{"compound": "Y3SbO7", "space_group": "Cmcm", "system": "Sn substituting for Sb, 1 in 4", "method": "r2SCAN+rVV10", "substitution energy [eV]": 1.6}
{"compound": "CoMg2In2", "space_group": "P4/mmm", "method": "r²SCAN", "volume [Å³ per atom]": 23}
{"compound": "Y3CuGeSe7", "space_group": "P63", "system": "Sn substituting for Ge, 1 in 4", "method": "r2SCAN+rVV10", "theoretical widest gap near the Fermi level [eV]": 1.448, "theoretical gap between filled and empty levels [eV]": 1.448}
{"compound": "AgPd9Pt2", "space_group": "P4/mmm, no. 123", "method": "GGA-PBEsol", "density of states within about 0.4 eV of the Fermi level [states/eV per atom]": 1.510}
{"compound": "Mg3SeTe2", "space_group": "Cc, no. 9", "system": "Ca_Mg defect (site 1 of 3), 1 in 18", "method": "HSE", "lattice constant a [Å]": 7.730, "lattice constant b [Å]": 13.40, "lattice constant c [Å]": 7.756, "mean distance from the doped site to its 4 nearest neighbours [Å]": 2.928, "change in volume per atom [%]": 1.635}
{"compound": "F2O6P2Te", "space_group": "P-3, no. 147", "system": "Va_F⁰ defect, 33-atom cell, from the pure elements", "method": "HSE06+D3(BJ)", "remark": "doubtful: it includes the strain energy of another functional's geometry", "formation energy [eV]": 5.1}
{"compound": "PdPtSb2", "space_group": "P-3m1, no. 164", "method": "HISS", "density of states within about 0.4 eV of the Fermi level [states/eV per atom]": 0.353}
{"compound": "In6PtSr2(10-10) surface", "space_group": "P-3m1, no. 164", "system": "11.4 Å film", "method": "HSEsol", "remark": "doubtful: it includes the strain energy of another functional's geometry", "surface energy [J/m²]": 0.6}
{"compound": "MoTaW2", "space_group": "F-43m, no. 216", "system": "Va_Mo⁰ defect, 32-atom cell", "method": "r²SCAN", "mean outward shift of the defect site's first shell of neighbours [Å]": -0.046, "largest shift of a host atom [Å]": 0.095}
{"compound": "Ir3MoTa2", "space_group": "Pmc21, no. 26", "method": "vdW-DF2", "theoretical band gap [eV]": 0.0}
{"compound": "CsCu4S3", "space_group": "P4/mmm, no. 123", "system": "Va_Cu⁰ defect, 32-atom cell", "method": "GGA-PBEsol", "density of states within about 0.4 eV of the Fermi level [states/eV per atom]": 0.544}
{"compound": "ordered Ta0.5Nb0.5W2(11-20) surface", "space_group": "P-3m1, no. 164", "system": "4.5 Å film", "method": "HSE", "work function [eV]": 4.7}